DFT results

With HSE06, we obtain for BeNaB3O6 (110) [Pna21, no. 33] (top layer O, then Na, from the bulk band edges) an electron affinity (EA) of 1.51 eV.